DFT results

Crystal, Symmetry, Functional, Largest atomic spin magnetic moment [μ_B]
WVO₄, #71, LDA+U, 1.711